Simulation summary

AgYTe2 in R3m, #160 by rVV10 => volume 36 Å³/atom
Ba3Ca5Cd2 in P1 by MACE-MPA-0 (machine-learned potential) => volume 43 Å³/atom
ordered Hf0.5Zr0.5GeO4 in I-4m2, #119, +3% isotropic strain within the (100) plane by r2SCAN meta-GGA => volume 12 Å³/atom
Fr2NbOF5 in I4mm, -4.5% uniaxial strain along [100] by GGA-PBEsol => volume 22 Å³/atom